* Co$_2$Se$_3$ (cobalt sesquiselenide) (space group P2$_1$/m, no. 11), +1% uniaxial strain along [001], other dimensions held: PBEsol+DMFT highest long-lived on-site d-electron moment in the paramagnetic (PM) phase 0.146 μ_B, maximum short-time (τ = 0) d-shell moment 1.371 μ_B, quasiparticle mass enhancement 1.277
* LaIr$_2$Ga$_2$ (space group I4/mmm, no. 139): HSE06 lowest zone-centre optic mode frequency (negative when imaginary) 92.87 cm⁻¹
* Ba2IrAu (space group R3m), -2.4% biaxial strain in the (0001) plane: r²SCAN mean Fermi speed 2.489 10⁵ m/s, average in-plane normal stress (+ tensile, − compressive) -2.562 GPa
* ZnIn$_2$ (space group Fm$\bar{3}$m, no. 225): SCAN (remark: doubtful) mean Fermi speed 13.67 10⁵ m/s
* URhIn (space group P$\bar{6}$2m, no. 189), +1.5% biaxial strain in the (0001) plane: MACE-MPA-0 (machine-learned potential) volume per atom 21.1 Å³ per atom
* MnCrP2 (space group P63/mmc), on the lattice of MnWP2: HSE06 computed VBM–CBM gap 0.00 eV
* SiI$_3$At (space group Pmn2$_1$, no. 31), at 6 GPa: DSH computed VBM–CBM gap 2.30 eV
* TiRu$_2$Ni$_3$Al$_4$ (space group P4mm, no. 99): WC DOS within ~0.2 eV of E$_F$ 0.473 states/eV per atom